single gas-phase pair of neutral Br and Sb atoms, lowest electronic state found, relative to the separated-atom limit by scalar-relativistic PBE0 (remark: not checked against measurements) => potential energy of interaction with the atoms 0.3 Å apart 10560.4 eV, potential energy of interaction with the atoms 0.35 Å apart 7188.5 eV, potential energy of interaction with the atoms 0.4 Å apart 5055.3 eV, potential energy of interaction with the atoms 0.45 Å apart 3560.4 eV, potential energy of interaction with the atoms 0.5 Å apart 2586.2 eV, potential energy of interaction with the atoms 0.6 Å apart 1474.7 eV